First-principles data

Crystal & System & Method & Remark & Highest zone-center phonon [cm-1] \\
\hline
orthorhombic WP & +2% biaxial (010) strain at constant perpendicular cell length & PET-OMat-S (machine-learned potential) & without LO-TO splitting & 377 \\